PBEsol ΔSCF on r2SCAN+rVV10 geometries predicts that a Sn atom (in C6H18N3Sn; bonded to 3 N, and to F of the surface) of reacted Sn(NMe2)4 (split into C6H18FN3Sn (with F from the slab, with no bond to the surface) and C2H6N (on Si)) on F/Si(100)-(2×1) (1 ML, one F per dimer atom) (0.85 nm⁻² coverage) (remark: its lab check passed, but had no case like this; its calibration, in a metal, may not carry over; other products may be lower) has an E_B(Sn 3d5/2) (adsorbate-free surface E_vac = 0, calibrated to one experimental line) of 492.33 eV.
r2SCAN+rVV10 gives the etch step (*N)2(*NH)Si(NH2) + HCl(g) → (*N)2(*NH)SiCl + NH3(g) (HCl replacing NH2) on amorphous Si3N4 slab bearing 4.3 NH2 and 4.3 NH per square nanometer of surface (reacting Si initially has N nearest neighbors at 1.71, 1.71, 1.81 and 1.85 Å and loses its bond to the one at 1.71 Å, 1.16 nm² cell) (remark: this method missed its lab check on barriers; a higher saddle may lie on the way; its edge-sharing tetrahedra may be unusually reactive; one patch of a glass that a learned potential made; one site of one small amorphous model; the saddle covers only a later part of the step; the surface is metastable, as it has a lower form) an energy of the transition state with respect to the infinitely separated reactants of 0.43 eV.
harmonic transition-state theory on rev-vdW-DF2 gives the reaction Al(CH3)Cl* → AlCl* + CH3* on Rh(100) (remark: this method missed its lab check on barriers; the saddle is mainly another motion than the bond's breaking) a log10(k_f/s⁻¹) at 200 °C of 9.4, a log10(k_f/s⁻¹) at 300 °C of 9.8, a log10(k_f/s⁻¹) at 400 °C of 10.1 and a log₁₀(k_−1/s⁻¹), reverse step, per site with θ = 1 for each reacting adsorbate, T = 300 °C of 6.2.
rev-vdW-DF2//r2SCAN+rVV10 predicts that the reaction N(g) → N(surface) on N adsorbed on clean W(110), coverage 7.1 nm⁻² (0.85 nm² slab cell) (remark: r2SCAN+rVV10 missed its lab check) has a cumulative average reaction energy up to this coverage, starting from zero of -7.01 eV.
LAK ΔSCF on r2SCAN geometries predicts that an In atom (with a share of the trapped electrons; neighbours O at 2.25, 2.30, 2.31, 2.34 and 2.44 Å; nearest metal In at 3.09 Å; 3.0 Å from the defect) at interstitial H (charge -1; as a hydroxyl; nearest metals Ga at 2.5 Å, In at 2.7 Å, In at 2.9 Å, In at 2.9 Å and In at 3.0 Å) in In-Ga-Zn oxide (amorphous, 3:2:1 metal atomic ratio) (remark: not checked against measurements; a learned potential made the glass; it may ionize in a larger cell; metals trap two of the electrons, and in HSE06 such forms are almost never as stable as charge +1; includes a lasting rearrangement of the glass; without the cell's charged background, about 0.2 eV higher per unit of positive charge) has a ΔE_B(In 3d) with respect to the pristine-film In average of -0.27 eV.
r2SCAN ΔSCF gives an O atom (neighbours Ga at 1.86 Å (which has 4 O), In at 2.07 Å (6 O), In at 2.09 Å (5 O)) in In-Ga-Zn oxide (amorphous, 1:1:2 metal atomic ratio) (melt-quench model no. 8, without defects) (remark: not checked against measurements; a learned potential made the glass) a ΔE_B(O 1s) with respect to the pristine-film O average of 0.20 eV.
RPBE//rev-vdW-DF2 predicts that the bond scission of adsorbed Mo(CO)3 that gives Mo(CO)2* and CO* on the Si-terminated (110) surface of Mo5Si3 (remark: the saddle has no imaginary mode on a rigid slab; the barrier may be too low, as DFT didn't follow the whole path) has a transition-state energy relative to the adsorbed reactant of 1.43 eV.
CCSD(T)//ωB97X-D3(BJ) predicts that the gas-phase reaction Ti(CH3O)Br3 + CH3OH → Ti(CH3O)2Br2 + HBr (remark: the same calculation in ωB97M-V missed its lab check on transition metals' reaction enthalpies) has a Δ_rH(298 K) of 0.4 kJ mol⁻¹.
rev-vdW-DF2 predicts that the band of the Hf-N stretch of NH bonded to two Hf and Mo (mixed with the antisymmetric Hf-O stretch of OH bonded to two Hf; bend of OH bonded to two Hf and Mo; one mode per cell) at the reacting site after the step N-H* + MoO2Cl2 → N-MoO2Cl* + HCl on aminated m-HfO2(001) (bridging NH2: 3.8 nm⁻², bridging OH: 3.8 nm⁻²) (1.1 nm² per periodic cell) (remark: such values missed their lab check in r2SCAN+rVV10; the product may have lower forms; less sure, as it couples to atoms that were held) has an ω_harm of 595 cm^-1.
r2SCAN+rVV10 predicts that a 5-atom Nb cluster on monolayer 1T-HfS2 (lowest heaped or upright form) has a minimum Nb–Nb distance within the cluster of 2.46 Å, a minimum distance to surface S atoms of 2.24 Å, a total Bader charge of the cluster of 3.19 e, a Hirshfeld-partitioned net spin moment on the supported cluster of 0.7 Bohr magnetons and an adhesion energy relative to the free cluster frozen in its supported geometry (positive = bound) of 10.95 eV.
DD-r2SCAN gives Au on Ga's site in beta-Ga2O3 (C2/m) (on the Ga site with 6 O neighbours at a mean 2.00 Å, net spin 0 μB at charge 0 and 1 μB at charge -1) (remark: such values missed their lab check) a vertical emission energy for radiative electron capture at charge state 0 of 0.31 eV and a vertical optical transition energy for electron ionization at q = -1 of 3.20 eV.
DD-PBE0 on HSE06 geometries predicts that an Ir-on-In substitution in bixbyite diindium trioxide (charge +3, spin 3/2, on the In site with 6 O at a mean 2.18 Å, about S6 symmetry, nucleus: In with 6 O at 2.11 to 2.27 Å, 3.88 Å from the atom with the most spin, mean of 6 alike) has an e²Qq/h of ¹¹⁵In of -148 MHz and a Voronoi spin population of the atom of 0.000 electrons.